Computed values

1. Si(111) with each topmost Si atom capped by a single OH group, band of the O-H stretch of OH bonded to Si (3 modes per cell) at the reacting site after the step O-H* + SiMe3(NMe2) → O-SiMe3* + HNMe2, cell area 1.2 nm²: GGA-PBEsol (remark: not checked against measurements; an idealized termination; the product may have lower forms) infrared intensity (per cell, field normal to the surface) 83 km/mol
2. beta-Si3N4 (0001) (clean surface), C atom (in C3H7O; bonded to 3 H and C; C-C 1.52 Å) of reacted iPrOH (split into C3H7O (on Si) and H (on N)), surface coverage 0.67 nm⁻²: PBEsol ΔSCF on r2SCAN+rVV10 geometries (remark: its lab check passed, but had no case like this; the surface is metastable, as it has a lower form; other products may be lower) core-level C 1s binding energy (from the vacuum level of the adsorbate-free surface, calibrated to one measured line) 290.10 eV
3. (111) face of bare nickel, ordered monolayer of the sulfonic acid C12H26O3S (R-SO3H → RSO3* + ½ H2, R = dodecyl), 3.85 molecules/nm², 1 per cell: rev-vdW-DF2 (remark: this kind of calculation missed its lab check; such changes were mostly too negative) change in work function on coating -0.39 eV
4. gaseous BH2(tBu), name: (tert-butyl)borane: binary-encounter-Bethe (BEB) theory on G0W0 levels//ωB97X-D3(BJ) (remark: not checked against measurements) total electron-impact ionization cross section at 100 eV 14.0 Å², total electron-impact ionization cross section at 200 eV 10.9 Å², total electron-impact ionization cross section at 500 eV 6.32 Å², total electron-impact ionization cross section at 1000 eV 3.81 Å²
5. A-lanthanum sesquioxide, hafnium at the lanthanum position neighboring an oxygen self-interstitial, charge 0, spin 1/2, about Cs symmetry, nucleus: O with 1 Hf at 2.02 Å, 1 O at 2.13 Å and 2 La at 2.47 Å, part of the defect, 2.13 Å from the atom with the most spin: HSE06 hybrid DFT (remark: this charge is never the stable one) isotropic ¹⁷O hyperfine coupling a -77.9 MHz, axial ¹⁷O hyperfine coupling b (A∥ = a + 2b) -73.6 MHz, quadrupole coupling eQVzz/h of ¹⁷O -7.96 MHz, field-gradient asymmetry η 0.04, net spin on the atom (in its Voronoi cell) 0.465 electrons, net s spin on the atom (in its PAW sphere) 0.012 electrons
6. OH-covered amorphous HfO2 (6.7 nm⁻²) whose OH was then replaced by Cl at 3.3 nm⁻², recoil ejection of HfCl2 from the surface, Hf at z_top − 3.39 Å (z_top = highest atom), HfCl2 kicked as one unit along the outward normal with its shared ligands, bonded to the surface via 5 Hf-O and 2 Cl-Hf, A = 1.19 nm², T = 0 K, 19.18 eV recoil, single trajectory, fragment = kicked atoms + ligands that went with them − any that came off: r2SCAN molecular dynamics (remark: may be off, as the trajectory didn't conserve energy well; a learned potential made the glass) rise of the departing fragment (at 142.3 fs) 3.50 Å, rise of the departing fragment (at 184.3 fs) 4.01 Å, rise of the departing fragment (at 246.81 fs) 4.51 Å, rise of the departing fragment (at 370.31 fs) 5.00 Å, rise of the departing fragment (at 503.22 fs) 5.50 Å
7. amorphous InGaZnO4 cooled from the melt at 3 K/ps, O atom (neighbours Ga at 1.96 Å (which has 5 O), Zn at 2.04 Å (4 O), In at 2.09 Å (5 O), In at 2.47 Å (6 O)), melt-quench model no. 6, without defects, 1 eV smearing, energy calibration from the experimental ZnO peak position: r2SCAN with half a core hole (remark: such values missed their lab check; a learned potential made the glass) onset of the O K-edge absorption (where the cross-section reaches 0.25 Mb) 531.82 eV, centroid of the O K-edge absorption (over 528 to 548 eV) 538.80 eV, peak energy of the O K-edge absorption (1st of 3 peaks) 534.2 eV, peak energy of the O K-edge absorption (2nd of 3 peaks) 538.5 eV, peak energy of the O K-edge absorption (3rd of 3 peaks) 540.4 eV
8. the third transition state in the aqueous cleavage of the Si-N bond of Si(NH2)3-NH2 (a cluster model of silicon nitride) by water (helped by H3PO4), 3 further explicit waters, etchant at 1 mol/L, associative path; at this point: H transfer: ωB97M-V/SMD//B3LYP-D4 Si-N Wiberg bond order (bond to the leaving group) 0.63, intrinsic atomic orbital charge on the central Si 1.75 e, intrinsic atomic orbital charge on the leaving N -0.91 e
9. chromium at the (11-23)[1-100] symmetric tilt grain boundary in hcp ruthenium, lowest-energy site, one solute atom per 0.83 nm²: r2SCAN meta-GGA shortest Cr-Ru distance from the solute 2.65 Å, Bader charge of the Cr solute 0.88 e, Hirshfeld magnetic moment of the Cr solute 2.82 μB, Voronoi volume of the Cr solute 15.5 Å³
10. Al2O3 on Ge(001), added N atom (bonded to 3 Ge at 1.92 Å; 1.2 Å into the Ge from the interface) at a Ge dangling bond (backed by three Ge) with N in place of the Ge (charge 0; 1.2 Å into the Ge from the interface) in a stack: r2SCAN ΔSCF on HSE06 geometries (remark: atoms' shifts narrowly missed their lab check; one small model of the interface) core-level N 1s binding energy (from the valence band maximum of Ge, calibrated to one measured line) 397.11 eV
11. the aqueous cleavage of the Si-O bond of SiH(SiH3)2-OH (a cluster model of silicon) by water (helped by H3PO4), 3 further explicit waters, etchant at 1 mol/L, associative path: r2SCAN-D4/SMD//B3LYP-D4 (remark: this method missed its lab check) Gibbs energy barrier at 25 °C (largest rise from the reactants or any minimum reached first) 63.6 kJ/mol, log10 of the Eyring rate per bond in s⁻¹ (25 °C, 1 mol/L of etchant) 1.7
12. polar orthorhombic (Pca21) HfO2 with Al on 3.12% of the cation sites and P on 3.12% of the cation sites, stress-free, one quasi-random Hf30AlPO64 cell, uniform polarization reversal with oxygen crossing the cation planes, through Pbcm: r2SCAN meta-GGA (remark: not checked against measurements; a more distorted form of the stress-free polar phase is lower) switching barrier 177.1 meV per formula unit, energy of the reversed state relative to the start, with the dopants left in place -2.6 meV per formula unit, spontaneous polarization (half the charge switched along c) 79.1 μC/cm²
13. amorphous In-Ga-Zn oxide (In:Ga:Zn = 2:3:1), O atom (bonded to 1 In and 2 Ga; 2.98 Å from the defect) at interstitial H (charge -1; as H on metal; nearest metals Ga at 1.7 Å, In at 1.9 Å, Ga at 2.8 Å, Ga at 3.0 Å and Ga at 3.0 Å): HSE06 on r2SCAN geometries (remark: such values missed their lab check; a learned potential made the glass; usually not the lowest form at this charge; the sign means little, as η is near 1) quadrupole coupling C_Q of ¹⁷O -3.53 MHz
14. OH-terminated amorphous SiO2 (4.1 OH nm⁻²), gain peak (mostly the O-H stretch of OH bonded to Si; the lower in wavenumber of 2 such) in the infrared difference spectrum (after less before, reacting groups only, field normal to the surface, 20 cm-1 line width) of the step O-H* + O-Ru(C5H5)* → (O)2Ru* + CpH (earlier: RuCp2 binds at O-H and loses Cp as CpH), cell area 1.5 nm²: r2SCAN+rVV10 (remark: such values missed their lab check in r2SCAN+rVV10; one small patch, and a learned potential made the glass; the product may have lower forms) harmonic wavenumber 3827 cm-1
15. amorphous phase of In-Ga-Zn-O with 1:3:6 cation stoichiometry, Ga atom (bonded to 4 O; 3.49 Å from the defect) at interstitial H (charge +1; as a hydroxyl; nearest metals Zn at 2.3 Å, Zn at 2.4 Å, Zn at 2.5 Å, Ga at 2.8 Å and Zn at 2.8 Å): HSE06 on r2SCAN geometries (remark: such values missed their lab check; a learned potential made the glass) quadrupole coupling C_Q of ⁷¹Ga 10.9 MHz
16. aluminium nitride, calcium at the aluminum position neighboring hydrogen at an interstitial site, charge +1, spin 1/2, about C1 symmetry, nucleus: N with 3 Al at 1.90 to 1.94 Å and 1 Ca at 2.24 Å, with the most spin: HSE06 hybrid DFT net p spin on the atom (in its PAW sphere) 0.495 electrons
17. α-aluminum(III) oxide (space group R-3c, No. 167), nitrogen at an interstitial site, total spin moment of 0 μB in the +3 charge state and 1 μB in the +2 charge state: r2SCAN meta-GGA (remark: the same atoms are lower as another defect; a lower electronic state was found; such values missed their lab check) relaxation energy (charge +3, from the geometry of charge +2) 1.63 eV, Huang Rhys factor (charge +3, from the geometry of charge +2) 25, effective phonon energy (charge +3, along the +3/+2 configuration coordinate) 57 meV, relaxation energy (charge +2, from the geometry of charge +3) 5.15 eV, Huang Rhys factor (charge +2, from the geometry of charge +3) 110, effective phonon energy (charge +2, along the +3/+2 configuration coordinate) 46 meV
18. hexagonal tantalum disilicide (space group P6222, No. 180), vacancy-assisted iridium migration, at a Si lattice site with a paired Si vacancy, rich limits bounded by the pure elements or by spontaneously forming vacancies, no competing compounds included: r2SCAN meta-GGA (remark: this method missed its lab check; diffusion in real samples may be far faster) activation energy of diffusion with equilibrium vacancies (Ta-rich) 1.92 eV, activation energy of diffusion with equilibrium vacancies (Si-rich) 2.61 eV
19. amorphous In-Zn mixed oxide with a molar In-to-Zn ratio of 2:1, In atom (bonded to 6 O; 3.00 Å from the defect) at an O vacancy holding two H (charge 0; as two H on metals; the missing O was bonded to 4 In; nearest metals In at 1.9 Å, In at 2.1 Å, In at 2.4 Å, In at 2.6 Å and In at 3.4 Å): HSE06 on r2SCAN geometries (remark: such values missed their lab check, which had only other elements; a learned potential made the glass) quadrupole coupling C_Q of ¹¹⁵In 159 MHz
20. exchange reaction Ta(CH3)F4(g) + Al(CH3)3(g) → Ta(CH3)2F3(g) + Al(CH3)2F(g): ωB97X-D3(BJ) Ta-F distance (reacting bond in the first reactant) 1.88 Å, Ta-F Mayer bond order (reacting bond in the first reactant) 1.02, Hirshfeld charge on the Ta in the first reactant 0.94 e, Al-C distance (reacting bond in the second reactant) 1.96 Å, Al-C Mayer bond order (reacting bond in the second reactant) 1.05, Hirshfeld charge on the Al in the second reactant 0.59 e
21. Si(SiH3)2F-H cluster (silicon model) with its Si-H bond oxidized by H2O2 and HCl in aqueous solution, stepwise oxidation by 1 molar preassociated etchant with 3 added explicit waters: ωB97M-V/C-PCM//B3LYP-D4 (remark: this method missed its lab check) Gibbs energy barrier at 25 °C (largest rise from the reactants or any minimum reached first) 122.9 kJ/mol, log10 of the Eyring rate per bond in s⁻¹ (25 °C, 1 mol/L of preassociated etchant) -8.7
22. amorphous Hf2Si2O5N2, one H2 molecule, at one cell's bottleneck, in a ring of 3 Hf, 4 Si, 3 N and 4 O atoms, centred 1.86 Å from the nearest atom of the undisturbed glass, closest contact H to O 2.13 Å, at the transition state: r2SCAN+rVV10 (remark: a learned potential made the glass) Bader charge of the molecule -0.02 e, bond length in the molecule 0.739 Å, largest displacement of an atom of the glass 0.48 Å, strain energy of the glass 0.26 eV
23. amorphous Ga-Zn mixed oxide with a molar Ga-to-Zn ratio of 5:1, O atom (bonded to 2 Ga and 1 Zn; 2.91 Å from the defect) at an O vacancy with one H 2.2 Å away (charge -1; as H on metal; the missing O was bonded to 2 Ga and 1 Zn; the metals nearest to the vacant site are Ga at 1.4 Å, Ga at 1.6 Å, Zn at 2.4 Å, Ga at 2.7 Å and Zn at 3.1 Å): HSE06 on r2SCAN geometries (remark: such values missed their lab check; a learned potential made the glass; metals trap two of the electrons) quadrupole coupling C_Q of ¹⁷O 5.22 MHz
24. MoHCp(CO)3 adsorbed on Mo(110) precovered with 1.7 (Cp) per nm², 1.75 nm² cell: rev-vdW-DF2 (remark: this method missed its lab check on clean surfaces; an adsorbed state may be short-lived; it may split as it lands) adsorption energy (negative if bound) -5.63 eV
25. a Si dangling bond (backed by three O) with added Cl near the interface of SiO2 on Si(001) (model 2), 2.6 Å into the amorphous SiO2 from interface 1: HISS (remark: one site in one model; the site was built around H, so may be tight; a lower structure may be missing; not checked against measurements) passivation reaction energy (negative if exothermic) exchanging atoms with Cl2 molecules (Fermi level at mid-gap of Si) -3.42 eV, passivation reaction energy (negative if exothermic) from HCl, releasing 1/2 H2 (Fermi level at mid-gap of Si) -2.40 eV
26. single Zr adatom at an A step (with a square microfacet) of Ti(0001): transition-state theory on RPBE with PBEsol's prefactor (remark: the same calculation in r2SCAN+rVV10 missed its lab check on barriers) rate per path of descending the step by a hop (25 °C) 3.7e-12 s⁻¹, rate per path of descending the step by a hop (100 °C) 2e-07 s⁻¹, rate per path of descending the step by a hop (250 °C) 0.051 s⁻¹, rate per path of descending the step by a hop (400 °C) 51 s⁻¹
27. MgO (rock salt) with 4 of Mg substituted by Sc plus 2 Mg-site vacancies in 16 formula units, lowest-energy arrangement found, stress-free relaxation, SG C2/m, pseudocubic axes chosen so a ≤ b ≤ c, single domain at 0 K with strain fixed: DFT-LDA (remark: the same calculation in r2SCAN+rVV10 missed its lab check; r2SCAN+rVV10 misses the rise in permittivity seen in real (Be,Mg)O films) lowest principal static permittivity 11.6, middle principal static permittivity 12.3, highest principal static permittivity 15.1
28. gaseous ZnCl(NMe2), name: chloro(dimethylamido)zinc: G0W0@ωB97X-D3(BJ)//ωB97X-D3(BJ) (remark: not checked against measurements) binding energy of occupied level 8 (counted from the highest, with levels of like energy grouped) 15.5 eV, binding energy of occupied level 9 (counted from the highest, with levels of like energy grouped) 15.9 eV, binding energy of occupied level 10 (counted from the highest, with levels of like energy grouped) 17.7 eV, binding energy of occupied level 11 (counted from the highest, with levels of like energy grouped) 17.9 eV, binding energy of occupied level 12 (counted from the highest, with levels of like energy grouped) 20.4 eV, binding energy of occupied level 13 (counted from the highest, with levels of like energy grouped) 23.0 eV
29. (2×2)-O_fcc/Ir(111) at θ_O = 0.25, surface Ir atom (bonded to 9 Ir, and to Br and Ti of the adsorbate; 1.2 Å below the adsorbate-free surface's top heavy atom) beside intact adsorbed TiBr4, surface coverage 0.98 nm⁻²: PBEsol ΔSCF on r2SCAN+rVV10 geometries (remark: its lab check passed, but had no case like this; at best metastable, as a reacted form is lower; a bond of the surface opens) core-level Ir 4f7/2 binding energy (from the Fermi level, calibrated to one measured line) 60.54 eV, core-level Ir 4f7/2 binding-energy shift (relative to the substrate's own line) -0.27 eV
30. amorphous Ga-Zn mixed oxide with a molar Ga-to-Zn ratio of 2:1, Zn atom (bonded to 3 O and 1 H; to 3 O without the defect; 1.69 Å from the defect) at an O vacancy with one H 2.2 Å away (charge -1; as H on metal; the missing O was bonded to 2 Ga and 1 Zn; the metals nearest to the vacant site are Ga at 1.2 Å, Zn at 1.9 Å, Ga at 2.4 Å, Ga at 2.7 Å and Zn at 3.1 Å): LAK on r2SCAN geometries (remark: such values missed their lab check; a learned potential made the glass; metals trap two of the electrons) quadrupole coupling C_Q of ⁶⁷Zn -22.6 MHz
31. 4H-SiC (space group P63mc), B on Si's site next to S on C's site, 4H polytype, charge 0, spin 1/2, on the hexagonal site of C and the hexagonal site of Si, about Cs symmetry, nucleus: Si with 4 C at 1.88 to 1.90 Å, 2.83 Å from the atom with the most spin: r2SCAN on HSE06 geometries (remark: the cell is far too small for this state; sensitive to the k-mesh) net spin on the atom (in its Voronoi cell) 0.049 electrons
32. orthorhombic diantimony triselenide (space group Pnma, No. 62), fluorine at an interstitial site, Δμi = 0 for all elements, relative to the elemental phases: rev-vdW-DF2 with HSE06 band edges (remark: a lower state may be missing; not checked against measurements) formation energy with Fermi level in mid gap -2.60 eV, most stable charge with Fermi level in mid gap -1 e